When magnesium tantalum oxide (Mg2Ta3O8) (C2/m, #12) is calculated with MACE-MPA-0 (machine-learned potential), the E_f is -2.69 eV atom⁻¹.
When GeSiCSn (Pmm2, #25) is calculated with HSE06 (remark: doubtful: it includes the strain energy of another functional's geometry), the E_f is 0.52 eV atom⁻¹.
We ran r2SCAN on scandium sulfide (Sc3S2) (R-3m, #166) (-1.5% biaxial strain in the (10-10) plane) and found that its density of electronic states g(E) within roughly 0.2 eV on either side of the Fermi level is 0.844 states/eV per atom, its elastic strain energy is 5.326 meV atom⁻¹ and its half-trace of the in-plane stress tensor (compression negative) is -2.802 GPa.
We ran r2SCAN on ZrHfSiGe (Pmmm, #47) and found that its density of electronic states g(E) within roughly 0.2 eV on either side of the Fermi level is 0.362 states/eV per atom and its avg. Fermi velocity v_F is 5.026 10⁵ m/s.
We ran PBEsol on CdZn2Se2Te (P3m1, #156) and found that its cell volume per atom is 26.1 Å3/atom.
When CrPt6As (P4/mmm) is calculated with PET-OMat-S (machine-learned potential), the cell volume per atom is 15.5 Å3/atom.
When the Nb-Ti-V compound Nb2Ti3V4 (P-3m1, #164) is calculated with HISS, the calculated energy gap is 0.00 eV.
When lead bismuth sulfide (PbBi2S4) (R-3m, #166) (-3% biaxial strain in the (0001) plane, other dimensions held) is calculated with GW (G₀W₀@r²SCAN), the calculated energy gap is 1.09 eV.